DFT results

single-layer arsenene supported on Ir(100)
functional: r²SCAN+rVV10
remark: the sheet didn't stay whole
W$_{ad}$ (unrelaxed): 2.41 J/m2
interlayer distance: 2.18 angstrom
work function Φ of the contact: 5.75 eV
vacuum level with the sheet relative to that without it: -1.07 eV

single-layer antimonene supported on CoSi$_{2}$(111)
functional: r²SCAN+rVV10
W$_{ad}$ (unrelaxed): 0.428 J/m2
interlayer distance: 2.85 angstrom
work function Φ of the contact: 5.02 eV
vacuum level with the sheet relative to that without it: -0.489 eV

single-layer α-In$_{2}$Se$_{3}$ (octahedral In down) supported on Nb(110)
functional: r²SCAN+rVV10
remark: the sheet didn't stay whole
W$_{ad}$ (unrelaxed): 5.86 J/m2
interlayer distance: 1.93 angstrom
work function Φ of the contact: 4.70 eV
vacuum level with the sheet relative to that without it: 0.0396 eV

single-layer WSe$_{2}$ supported on Ta$_{2}$Se
functional: r²SCAN+rVV10
W$_{ad}$ (unrelaxed): 0.354 J/m2
interlayer distance: 3.35 angstrom
work function Φ of the contact: 3.76 eV
vacuum level with the sheet relative to that without it: 0.159 eV

single-layer InSe supported on Ti$_{2}$CCl$_{2}$
functional: r²SCAN+rVV10
W$_{ad}$ (unrelaxed): 0.207 J/m2
interlayer distance: 3.44 angstrom
work function Φ of the contact: 4.86 eV
vacuum level with the sheet relative to that without it: 0.0608 eV

single-layer α-In$_{2}$Se$_{3}$ (tetrahedral In down) supported on Ti(10$\bar{1}$0)
functional: r²SCAN+rVV10
remark: the sheet didn't stay whole
W$_{ad}$ (unrelaxed): 6.33 J/m2
interlayer distance: 0.958 angstrom
work function Φ of the contact: 3.68 eV
vacuum level with the sheet relative to that without it: 1.75 eV

single-layer ZrNCl supported on W(110)
functional: r²SCAN+rVV10
W$_{ad}$ (unrelaxed): 0.415 J/m2
interlayer distance: 3.04 angstrom
work function Φ of the contact: 5.01 eV
vacuum level with the sheet relative to that without it: -0.329 eV

single-layer HfS$_{2}$ supported on Os(10$\bar{1}$0)
functional: r²SCAN+rVV10
remark: the sheet didn't stay whole
W$_{ad}$ (unrelaxed): 1.82 J/m2
interlayer distance: 2.04 angstrom
work function Φ of the contact: 5.21 eV
vacuum level with the sheet relative to that without it: -0.119 eV

monolayer SnSe2 on Sc(0001)
functional: r²SCAN+rVV10
remark: the sheet didn't stay whole
W$_{ad}$ (unrelaxed): 6.77 J/m2
interlayer distance: 1.77 angstrom
work function Φ of the contact: 3.69 eV
vacuum level with the sheet relative to that without it: 1.98 eV

single-layer GaTe supported on ZrTe$_{2}$
functional: r²SCAN+rVV10
W$_{ad}$ (unrelaxed): 0.256 J/m2
interlayer distance: 3.53 angstrom
work function Φ of the contact: 5.04 eV
vacuum level with the sheet relative to that without it: -0.167 eV

single-layer WSi$_{2}$N$_{4}$ supported on Ag(100)
functional: r²SCAN+rVV10
W$_{ad}$ (unrelaxed): 0.430 J/m2
interlayer distance: 3.10 angstrom
work function Φ of the contact: 4.29 eV
vacuum level with the sheet relative to that without it: -0.786 eV

monolayer HfSe2 on W(100)
functional: r²SCAN+rVV10
W$_{ad}$ (unrelaxed): 1.91 J/m2
interlayer distance: 2.38 angstrom
work function Φ of the contact: 4.22 eV
vacuum level with the sheet relative to that without it: 0.586 eV